{"compound": "BaIr3Ga2", "space_group": "P6/mmm", "method": "r2SCAN", "modulus of elasticity in shear [GPa]": 77, "modulus of elasticity [GPa]": 197}
{"compound": "M'-type gadolinium tantalate", "method": "r2SCAN", "modulus of elasticity in shear [GPa]": 74, "modulus of elasticity [GPa]": 193}
{"compound": "RhSiTe", "space_group": "Pbca", "method": "r2SCAN", "modulus of elasticity in shear [GPa]": 84, "modulus of elasticity [GPa]": 206}
{"compound": "Sr5Bi2O2", "space_group": "P4/mmm", "method": "r2SCAN", "modulus of elasticity in shear [GPa]": 27, "modulus of elasticity [GPa]": 67}
{"compound": "RbNaO", "space_group": "P4/nmm", "method": "r²SCAN+rVV10", "modulus of elasticity in shear [GPa]": 20, "modulus of elasticity [GPa]": 51}
{"compound": "Co14Pd", "space_group": "P42/mnm", "method": "r2SCAN", "modulus of elasticity in shear [GPa]": 55, "modulus of elasticity [GPa]": 151}
{"compound": "PtC2O4N3H8Cl2", "space_group": "P-1", "method": "r²SCAN+rVV10", "modulus of elasticity in shear [GPa]": 7, "modulus of elasticity [GPa]": 18}
{"compound": "TbPt2In", "space_group": "P63/mmc", "method": "r2SCAN", "modulus of elasticity in shear [GPa]": 42, "modulus of elasticity [GPa]": 114}
{"compound": "Mn3C2", "space_group": "R-3c", "method": "r2SCAN", "modulus of elasticity in shear [GPa]": 109, "modulus of elasticity [GPa]": 283}
{"compound": "M-fergusonite samarium niobate", "method": "r²SCAN+rVV10", "modulus of elasticity in shear [GPa]": 62, "modulus of elasticity [GPa]": 164}
{"compound": "AuSi", "space_group": "Cmcm", "method": "r2SCAN", "modulus of elasticity in shear [GPa]": 29, "modulus of elasticity [GPa]": 76}
{"compound": "BaYb2O4", "space_group": "Pnma", "method": "r2SCAN", "modulus of elasticity in shear [GPa]": 66, "modulus of elasticity [GPa]": 170}
{"compound": "Nb5Al3", "space_group": "I4/mcm", "method": "r²SCAN+rVV10", "modulus of elasticity in shear [GPa]": 67, "modulus of elasticity [GPa]": 178}
{"compound": "Sr17ScCu18P18", "space_group": "P-3m1", "method": "r2SCAN", "modulus of elasticity in shear [GPa]": 50, "modulus of elasticity [GPa]": 123}
{"compound": "Pd5S8", "space_group": "F-43m", "method": "r2SCAN", "modulus of elasticity in shear [GPa]": 25, "modulus of elasticity [GPa]": 67}
{"compound": "Bi2MgO5", "space_group": "Pbca", "method": "r²SCAN+rVV10", "modulus of elasticity in shear [GPa]": 47, "modulus of elasticity [GPa]": 121}
{"compound": "Na5Mn2(CO3)2(PO4)2", "space_group": "P-1", "method": "r²SCAN+U", "modulus of elasticity in shear [GPa]": 22, "modulus of elasticity [GPa]": 59}
{"compound": "Ni3Pt4Ga", "space_group": "I4/mmm", "method": "LDA", "modulus of elasticity in shear [GPa]": 92, "modulus of elasticity [GPa]": 247}
{"compound": "ordered Mg0.2Cd0.8S", "space_group": "P3m1", "method": "r2SCAN", "modulus of elasticity in shear [GPa]": 18, "modulus of elasticity [GPa]": 48}
{"compound": "Mg5Ni9P7", "space_group": "P-6", "method": "r2SCAN", "modulus of elasticity in shear [GPa]": 62, "modulus of elasticity [GPa]": 163}
{"compound": "In7V8ReO32", "space_group": "C2/m", "method": "r2SCAN", "modulus of elasticity in shear [GPa]": 45, "modulus of elasticity [GPa]": 117}
{"compound": "YAg7Al5", "space_group": "Imm2", "method": "r2SCAN", "modulus of elasticity in shear [GPa]": 43, "modulus of elasticity [GPa]": 114}
{"compound": "Ta4BeGe", "space_group": "P4/mcc", "method": "r2SCAN", "modulus of elasticity in shear [GPa]": 141, "modulus of elasticity [GPa]": 344}
{"compound": "Bi10Se3", "space_group": "R-3m", "method": "r²SCAN+rVV10", "modulus of elasticity in shear [GPa]": 19, "modulus of elasticity [GPa]": 50}
{"compound": "PuHgBi2", "space_group": "P4/mmm", "method": "r2SCAN", "modulus of elasticity in shear [GPa]": 15, "modulus of elasticity [GPa]": 40}
{"compound": "WPd7", "space_group": "Fm-3m", "method": "r2SCAN", "modulus of elasticity in shear [GPa]": 81, "modulus of elasticity [GPa]": 215}
{"compound": "Mg3Ta2O8", "space_group": "R-3m", "method": "r2SCAN", "modulus of elasticity in shear [GPa]": 62, "modulus of elasticity [GPa]": 160}
{"compound": "Cu2SBr", "space_group": "I-42d", "method": "r2SCAN", "modulus of elasticity in shear [GPa]": 13, "modulus of elasticity [GPa]": 38}
{"compound": "AlSiO3", "space_group": "P-31m", "method": "r²SCAN+rVV10", "modulus of elasticity in shear [GPa]": 97, "modulus of elasticity [GPa]": 243}
{"compound": "Y2Si3O3N4", "space_group": "P-421m", "method": "PBEsol", "modulus of elasticity in shear [GPa]": 96, "modulus of elasticity [GPa]": 241}
{"compound": "ordered HgTe0.8S0.2", "space_group": "P3m1", "method": "r²SCAN+rVV10", "modulus of elasticity in shear [GPa]": 11, "modulus of elasticity [GPa]": 30}
{"compound": "Zr3Cd3O", "space_group": "Fd-3m", "method": "r2SCAN", "modulus of elasticity in shear [GPa]": 60, "modulus of elasticity [GPa]": 153}